Formula  Case  Theory  Remark  Overall barrier (largest rise from any state to a later one, desorption included) [eV]
RuAl(110) with a terrace F coverage of 9.0 nm⁻²  etch step *RuF4 + *F → RuF5(g) (the Ru is an adatom, and takes F from the terrace), 1.00 nm² cell  RPBE//r2SCAN+rVV10  not checked against measurements; includes a rearrangement of the surface; its electronic state is in doubt; other bonds change too; r2SCAN+rVV10's magnetism here may be an artefact; the open-shell product is less sure  4.07